Compound & Case & Functional & Minimum Mn-Ru distance [Å] & net atomic charge of the Mn solute from Bader analysis [e] & Expansion normal to the boundary relative to the clean boundary [Å] & Magnetic moment at the Mn solute site [Bohr magnetons] \\
\hline
Mn at the (11-21)[1-100] symmetric tilt grain boundary in hcp Ru & substituting for Ru, 1.19 solute atoms per nm² & r2SCAN & 2.54 & 0.71 & -0.01 & 3.22 \\